First-principles data

## low-density a-InGaZnO4 (ρ = 5.53 g/cm³), O atom (bonded to 2 Ga and 1 Zn at 1.87 to 1.99 Å), defect-free, melt-quenched sample 8
r2SCAN meta-GGA results
remark: such values missed their lab check; a learned potential made the glass; the sign means little, as η is near 1
¹⁷O QCC (C_Q): 4.42 MHz
asymmetry parameter of the nuclear quadrupole interaction: 0.91

## amorphous In-Zn oxide (In:Zn = 1:3), O atom (bonded to 1 In and 3 Zn; 3.37 Å from the defect) at interstitial H (charge -1; as H on metal; nearest metals Zn at 1.7 Å, Zn at 1.7 Å, Zn at 2.9 Å, In at 2.9 Å and Zn at 3.1 Å)
HSE06 on r2SCAN geometries results
remark: such values missed their lab check; a learned potential made the glass; usually not the lowest form at this charge
¹⁷O QCC (C_Q): 2.11 MHz

## amorphous phase of In-Ga-Zn-O with 2:1:3 cation stoichiometry, O atom (bonded to 1 In, 1 Ga and 1 Zn; to 1 In, 2 Ga and 1 Zn without the defect; 3.52 Å from the defect) at interstitial H (charge -1; as H on metal; nearest metals Ga at 1.7 Å, Zn at 2.0 Å, Zn at 2.4 Å, Zn at 2.8 Å and Zn at 3.2 Å)
HSE06 on r2SCAN geometries results
remark: such values missed their lab check; a learned potential made the glass; usually not the lowest form at this charge
¹⁷O QCC (C_Q): 3.54 MHz

## amorphous In-Ga oxide (In:Ga = 1:1), O atom (bonded to 3 In and 1 Ga; 3.82 Å from the defect) at interstitial H (charge +1; as a hydroxyl; nearest metals In at 2.6 Å, Ga at 2.8 Å, In at 2.8 Å, Ga at 3.0 Å and Ga at 3.0 Å)
HSE06 on r2SCAN geometries results
remark: such values missed their lab check; a learned potential made the glass; the sign means little, as η is near 1
¹⁷O QCC (C_Q): 2.53 MHz

## amorphous oxide of In and Zn in the atomic ratio 2:1, O atom (bonded to 4 In at 2.16 to 2.37 Å), defect-free, melt-quenched sample 2
r2SCAN with semicore states results
remark: such values missed their lab check; a learned potential made the glass
¹⁷O QCC (C_Q): -2.54 MHz

## amorphous phase of In-Ga-Zn-O with 2:1:1 cation stoichiometry, O atom (bonded to 1 In, 1 Ga and 2 Zn at 1.81 to 2.55 Å), defect-free, melt-quenched sample 5
LAK on r2SCAN geometries results
remark: such values missed their lab check; a learned potential made the glass
¹⁷O QCC (C_Q): -4.36 MHz

## am-In2O3, O atom (bonded to 4 In; 3.30 Å from the defect) at interstitial H (charge -1; as H on metal; nearest metals In at 1.9 Å, In at 2.0 Å, In at 2.8 Å, In at 2.8 Å and In at 3.1 Å)
LAK on r2SCAN geometries results
remark: such values missed their lab check; a learned potential made the glass; usually not the lowest form at this charge; includes a lasting rearrangement of the glass
¹⁷O QCC (C_Q): -1.46 MHz

## amorphous phase of In-Ga-Zn-O with 1:3:2 cation stoichiometry, O atom (bonded to 1 In, 1 Ga and 1 Zn; 2.80 Å from the defect) at an O vacancy holding two H (charge +2; as one H on metal and a hydroxyl; the missing O was bonded to 2 In, 1 Ga and 1 Zn; nearest metals Ga at 1.7 Å, In at 2.2 Å, Zn at 2.6 Å, In at 2.7 Å and Ga at 3.7 Å)
r2SCAN meta-GGA results
remark: such values missed their lab check; a learned potential made the glass
¹⁷O QCC (C_Q): 5.47 MHz
asymmetry parameter of the nuclear quadrupole interaction: 0.52

## amorphous phase of In-Ga-Zn-O with 1:2:1 cation stoichiometry, O atom (bonded to 1 Ga and 2 Zn; 3.32 Å from the defect) at interstitial H (charge -1; as H on metal; nearest metals Ga at 1.7 Å, In at 2.1 Å, In at 2.4 Å, Zn at 2.8 Å and In at 3.0 Å)
r2SCAN meta-GGA results
remark: such values missed their lab check; a learned potential made the glass; usually not the lowest form at this charge; includes a lasting rearrangement of the glass
¹⁷O QCC (C_Q): 5.16 MHz
asymmetry parameter of the nuclear quadrupole interaction: 0.10

## amorphous In-Ga-Zn oxide (In:Ga:Zn = 3:2:1), O atom (bonded to 1 In and 2 Ga; to 2 Ga without the defect; 2.56 Å from the defect) at interstitial H (charge -1; as H on metal; nearest metals In at 1.7 Å, Zn at 2.8 Å, In at 3.1 Å, Ga at 3.2 Å and Ga at 3.2 Å)
HSE06 on r2SCAN geometries results
remark: such values missed their lab check; a learned potential made the glass; usually not the lowest form at this charge
¹⁷O QCC (C_Q): 5.68 MHz

## amorphous oxide of Ga and Zn in the atomic ratio 1:1, O atom (bonded to 2 Ga and 2 Zn; to 2 Ga and 1 Zn without the defect; 3.07 Å from the defect) at an O vacancy (charge +2; the missing O was bonded to 2 Ga and 1 Zn; nearest metals Ga at 1.9 Å, Ga at 2.0 Å, Zn at 2.2 Å, Zn at 3.1 Å and Ga at 3.2 Å)
HSE06 on r2SCAN geometries results
remark: such values missed their lab check; a learned potential made the glass
¹⁷O QCC (C_Q): 3.22 MHz

## amorphous oxide of In and Ga in the atomic ratio 3:1, O atom (bonded to 4 In at 2.12 to 2.25 Å), defect-free, melt-quenched sample 3
LAK on r2SCAN geometries results
remark: such values missed their lab check; a learned potential made the glass; the sign means little, as η is near 1
¹⁷O QCC (C_Q): -1.39 MHz

## amorphous phase of In-Ga-Zn-O with 5:1:6 cation stoichiometry, O atom (bonded to 4 Zn at 1.91 to 2.11 Å), defect-free, melt-quenched sample 4
r2SCAN with semicore states results
remark: such values missed their lab check; a learned potential made the glass
¹⁷O QCC (C_Q): -1.98 MHz

## amorphous oxide of In and Ga in the atomic ratio 1:5, O atom (bonded to 3 Ga; 2.72 Å from the defect) at interstitial H (charge -1; as a hydroxyl; nearest metals Ga at 2.4 Å, Ga at 2.7 Å, In at 2.7 Å, Ga at 2.9 Å and Ga at 3.6 Å)
LAK on r2SCAN geometries results
remark: such values missed their lab check; a learned potential made the glass; metals trap two of the electrons, and in HSE06 such forms are almost never as stable as charge +1; includes a lasting rearrangement of the glass
¹⁷O QCC (C_Q): 5.46 MHz

## amorphous phase of In-Ga-Zn-O with 1:1:4 cation stoichiometry, O atom (bonded to 1 In, 1 Ga and 1 Zn at 1.81 to 2.14 Å), defect-free, melt-quenched sample 3
HSE06 on r2SCAN geometries results
remark: such values missed their lab check; a learned potential made the glass
¹⁷O QCC (C_Q): 5.37 MHz

## amorphous In-Ga-Zn oxide (In:Ga:Zn = 3:1:1), O atom (bonded to 2 In, 1 Ga and 1 Zn; 2.76 Å from the defect) at an O vacancy (charge +2; the missing O was bonded to 2 In and 2 Zn; nearest metals Zn at 2.2 Å, In at 2.4 Å, In at 2.5 Å, Zn at 2.7 Å and Ga at 3.4 Å)
LAK on r2SCAN geometries results
remark: such values missed their lab check; a learned potential made the glass
¹⁷O QCC (C_Q): 2.77 MHz

## amorphous oxide of Ga and Zn in the atomic ratio 1:5, O atom (neighbours Zn at 1.83 Å (which has 3 O), Zn at 1.89 Å (5 O), Zn at 1.94 Å (4 O); 3.22 Å from the defect) at an O vacancy (charge +2; the missing O was bonded to 4 Zn; nearest metals Zn at 2.3 Å, Zn at 2.7 Å, Zn at 2.8 Å, Zn at 3.4 Å and Zn at 3.7 Å)
r2SCAN meta-GGA results
remark: such values missed their lab check; a learned potential made the glass
¹⁷O QCC (C_Q): 3.60 MHz
asymmetry parameter of the nuclear quadrupole interaction: 0.63

## amorphous oxide of In and Zn in the atomic ratio 1:1, O atom (neighbours Zn at 1.96 Å (which has 4 O), In at 2.03 Å (5 O), In at 2.13 Å (5 O); 2.53 Å from the defect) at an O vacancy (charge +2; the missing O was bonded to 4 In; nearest metals In at 2.1 Å, In at 2.3 Å, In at 2.6 Å, In at 2.7 Å and Zn at 3.0 Å)
r2SCAN meta-GGA results
remark: such values missed their lab check; a learned potential made the glass; includes a lasting rearrangement of the glass
¹⁷O QCC (C_Q): 5.29 MHz
asymmetry parameter of the nuclear quadrupole interaction: 0.12

## amorphous phase of In-Ga-Zn-O with 1:1:2 cation stoichiometry, O atom (bonded to 2 In, 1 Ga and 1 Zn; 2.94 Å from the defect) at interstitial H (charge -1; as H on metal; nearest metals Zn at 1.7 Å, In at 2.1 Å, Zn at 2.3 Å, Ga at 2.6 Å and In at 3.2 Å)
r2SCAN meta-GGA results
remark: such values missed their lab check; a learned potential made the glass; usually not the lowest form at this charge
¹⁷O QCC (C_Q): 2.68 MHz
asymmetry parameter of the nuclear quadrupole interaction: 0.67

## amorphous phase of In-Ga-Zn-O with 2:1:2 cation stoichiometry, O atom (bonded to 2 In and 1 Zn; 2.96 Å from the defect) at an O vacancy holding one H (charge -1; as H on metal; the missing O was bonded to 3 In and 1 Ga; nearest metals Ga at 1.6 Å, In at 2.2 Å, In at 2.4 Å, In at 2.5 Å and Ga at 3.4 Å)
r2SCAN meta-GGA results
remark: such values missed their lab check; a learned potential made the glass; it may ionize in a larger cell; metals trap two of the electrons, and in HSE06 such forms are almost never as stable as charge +1; includes a lasting rearrangement of the glass
¹⁷O QCC (C_Q): 5.81 MHz
asymmetry parameter of the nuclear quadrupole interaction: 0.41

## amorphous In-Ga-Zn oxide (In:Ga:Zn = 3:1:2), O atom (neighbours Ga at 1.83 Å (which has 5 O), In at 2.09 Å (5 O), In at 2.10 Å (5 O); 3.17 Å from the defect) at an O vacancy holding one H (charge +1; as H on metal; the missing O was bonded to 4 In; nearest metals In at 2.0 Å, In at 2.3 Å, In at 2.4 Å, In at 2.4 Å and In at 3.4 Å)
LAK on r2SCAN geometries results
remark: such values missed their lab check; a learned potential made the glass; the structure isn't a minimum in HSE06; includes a lasting rearrangement of the glass
¹⁷O QCC (C_Q): 3.80 MHz
asymmetry parameter of the nuclear quadrupole interaction: 0.15

## amorphous In-Ga-Zn oxide (In:Ga:Zn = 1:4:1), O atom (bonded to 2 Ga and 1 Zn at 1.81 to 1.89 Å), defect-free, quenched sample 1
LAK on r2SCAN geometries results
remark: such values missed their lab check; a learned potential made the glass
¹⁷O QCC (C_Q): 5.38 MHz

## amorphous oxide of In and Zn in the atomic ratio 1:2, O atom (bonded to 1 In and 3 Zn at 1.94 to 2.22 Å), defect-free, melt-quenched sample 2
LAK on r2SCAN geometries results
remark: such values missed their lab check; a learned potential made the glass
¹⁷O QCC (C_Q): 1.65 MHz

## amorphous In-Ga-Zn oxide (In:Ga:Zn = 2:2:1), O atom (bonded to 1 In, 2 Ga and 1 Zn; 3.29 Å from the defect) at interstitial H (charge -1; as a hydroxyl; nearest metals Ga at 2.6 Å, In at 2.6 Å, Ga at 2.6 Å, In at 2.7 Å and Ga at 3.1 Å)
LAK on r2SCAN geometries results
remark: such values missed their lab check; a learned potential made the glass; it may ionize in a larger cell; metals trap two of the electrons, and in HSE06 such forms are almost never as stable as charge +1
¹⁷O QCC (C_Q): 3.49 MHz

## amorphous oxide of Ga and Zn in the atomic ratio 1:2, O atom (bonded to 2 Ga and 2 Zn; 3.85 Å from the defect) at interstitial H (charge -1; as a hydroxyl; nearest metals Zn at 2.3 Å, Zn at 2.4 Å, Ga at 2.6 Å, Ga at 2.6 Å and Ga at 2.9 Å)
r2SCAN meta-GGA results
remark: such values missed their lab check; a learned potential made the glass; metals trap two of the electrons, and in HSE06 such forms are almost never as stable as charge +1
¹⁷O QCC (C_Q): 2.11 MHz
asymmetry parameter of the nuclear quadrupole interaction: 0.45

## amorphous In-Ga-Zn oxide (In:Ga:Zn = 4:2:3), O atom (bonded to 1 Ga and 3 Zn; 3.11 Å from the defect) at an O vacancy holding one H (charge +1; as H on metal; the missing O was bonded to 1 In, 1 Ga and 2 Zn; nearest metals Zn at 1.9 Å, Zn at 2.0 Å, Ga at 2.9 Å, Ga at 3.0 Å and In at 3.7 Å)
r2SCAN meta-GGA results
remark: such values missed their lab check; a learned potential made the glass; includes a lasting rearrangement of the glass
¹⁷O QCC (C_Q): 4.94 MHz
asymmetry parameter of the nuclear quadrupole interaction: 0.60

## amorphous phase of In-Ga-Zn-O with 1:3:6 cation stoichiometry, O atom (bonded to 3 Zn; 3.56 Å from the defect) at interstitial H (charge -1; as H on metal; nearest metals Zn at 1.7 Å, Zn at 1.7 Å, Zn at 2.9 Å, Ga at 3.0 Å and Zn at 3.3 Å)
r2SCAN meta-GGA results
remark: such values missed their lab check; a learned potential made the glass; usually not the lowest form at this charge; includes a lasting rearrangement of the glass; the sign means little, as η is near 1
¹⁷O QCC (C_Q): 4.21 MHz
asymmetry parameter of the nuclear quadrupole interaction: 0.94

## amorphous phase of In-Ga-Zn-O with 4:1:1 cation stoichiometry, O atom (bonded to 3 In and 1 Zn; 2.96 Å from the defect) at an O vacancy holding one H (charge -1; as H on metal; the missing O was bonded to 3 In and 1 Zn; nearest metals Ga at 1.7 Å, In at 1.7 Å, In at 2.5 Å, In at 2.9 Å and Zn at 3.2 Å)
r2SCAN meta-GGA results
remark: such values missed their lab check; a learned potential made the glass; metals trap two of the electrons, and in HSE06 such forms are almost never as stable as charge +1
¹⁷O QCC (C_Q): 2.08 MHz
asymmetry parameter of the nuclear quadrupole interaction: 0.42

## amorphous In-Ga-Zn oxide (In:Ga:Zn = 10:1:1), O atom (of a hydroxyl; neighbours In at 2.20 Å (which has 5 O), In at 2.22 Å (6 O), In at 2.25 Å (5 O); H at 0.971 Å; 0.97 Å from the defect) at interstitial H (charge -1; as a hydroxyl; nearest metals In at 2.4 Å, In at 2.5 Å, In at 2.5 Å, In at 2.6 Å and In at 3.1 Å)
LAK on r2SCAN geometries results
remark: such values missed their lab check; a learned potential made the glass; it may ionize in a larger cell; metals trap two of the electrons, and in HSE06 such forms are almost never as stable as charge +1; includes a lasting rearrangement of the glass
¹⁷O QCC (C_Q): -5.22 MHz
asymmetry parameter of the nuclear quadrupole interaction: 0.29

## amorphous oxide of Ga and Zn in the atomic ratio 2:1, O atom (bonded to 3 Ga; 3.77 Å from the defect) at interstitial H (charge +1; as a hydroxyl; nearest metals Ga at 2.4 Å, Ga at 2.5 Å, Zn at 2.8 Å, Zn at 2.9 Å and Zn at 3.3 Å)
HSE06 on r2SCAN geometries results
remark: such values missed their lab check; a learned potential made the glass; includes a lasting rearrangement of the glass
¹⁷O QCC (C_Q): 6.42 MHz